| Formula | Space group | Case | Method | Average DOS within approximately ±0.4 eV of the Fermi level [states/eV per atom] |
|---|---|---|---|---|
| Hf1 La1 N3 Nb1 | No. 11 | neutral antisite hafnium on the niobium sublattice (Hf_Nb), 24-atom cell | DFT-r2SCAN | 0.299 |